DFT results

formula & space group & system & method & result \\
\hline
CoZnO₃ & R3̄ & uniaxially strained by -1% along [0001] & PW91 & largest spin moment on one atom 0.658 μB \\
CdZnSe₂ & P3m1 & - & Stillinger-Weber (force field) & shear modulus (Hill average) 30.09 GPa; Young's modulus (Hill average) 77.38 GPa; energy relative to the R3m structure 0.00 meV/atom; Poisson's ratio (Hill average) 0.286; longitudinal speed of sound in a polycrystal 4.250 km/s; transverse speed of sound in a polycrystal 2.327 km/s \\
MgZn₄O₅ & Cm & (100) plane strained biaxially by -3.6%, remaining dimensions unchanged & rigid-ion Morse (force field) & energy relative to the unstrained cell 33.92 meV/atom; mean in-plane stress, positive in tension -13.92 GPa \\
ScMg2TaO6 & Fm-3m & - & DFT-PBE & lowest optical phonon at the zone centre (negative if imaginary) -304.3 cm⁻¹ \\